Computed values

r²SCAN predicts that weberite-type Sm<sub>3</sub>TaO<sub>7</sub> (Cmcm, no. 63) (remark: 4f levels left out) has a calculated least direct gap of 4.27 eV, a calculated band gap with spin-orbit coupling of 3.88 eV and a calculated least direct gap with spin-orbit coupling of 4.11 eV.

r²SCAN gives CsEr<sub>2</sub>Cu<sub>3</sub>S<sub>5</sub> (Cmcm, no. 63) (remark: 4f levels left out) a calculated least direct gap of 1.75 eV.

HSE06 predicts that Na<sub>2</sub>RuOsO<sub>6</sub> (P2<sub>1</sub>/c, no. 14) has a calculated least direct gap of 0.93 eV.

r²SCAN predicts that Cs4TlNp3O12 (Im-3m) has a calculated least direct gap of 0.77 eV and a calculated band gap with spin-orbit coupling of 0.53 eV.

HSE06 gives Ga2ThBr6 (gallium thorium bromide) (Pnnm) a calculated least direct gap of 3.67 eV, a calculated band gap with spin-orbit coupling of 3.52 eV and a calculated least direct gap with spin-orbit coupling of 3.57 eV.

HSE06 predicts that SrInPuBr<sub>6</sub> (P-31c, no. 163) has a calculated least direct gap of 2.73 eV.

HSE06 predicts that Ca<sub>3</sub>EuBi<sub>2</sub>O (I4mm, no. 107) has a calculated least direct gap of 1.28 eV.

HSE06 gives RaScF<sub>5</sub> (Cmcm, no. 63) a calculated least direct gap of 7.68 eV, a calculated band gap with spin-orbit coupling of 7.59 eV and a calculated least direct gap with spin-orbit coupling of 7.59 eV.

HSE06 predicts that RbPaAs<sub>2</sub>O<sub>6</sub> (R-3, no. 148) has a calculated least direct gap of 4.35 eV, a calculated band gap with spin-orbit coupling of 4.19 eV and a calculated least direct gap with spin-orbit coupling of 4.21 eV.

HSE06 predicts that Cd<sub>5</sub>V<sub>3</sub>O(PO<sub>4</sub>)<sub>6</sub> (C2/c, no. 15) has a calculated least direct gap of 3.25 eV.

HSE06 gives trirutile Cr<sub>2</sub>TeO<sub>6</sub> a calculated least direct gap of 3.49 eV and a calculated band gap with spin-orbit coupling of 3.50 eV.

HSE06 gives Hf<sub>2</sub>ON<sub>2</sub> (P1, no. 1) a calculated least direct gap of 3.24 eV, a calculated band gap with spin-orbit coupling of 3.18 eV and a calculated least direct gap with spin-orbit coupling of 3.24 eV.